Bi2SbAs in Pm, #6 / r²SCAN+rVV10 (remark: doubtful: it includes the strain energy of another functional's geometry) / E_mix (ref. BiSb and BiAs, both R3m) 24.65 meV/atom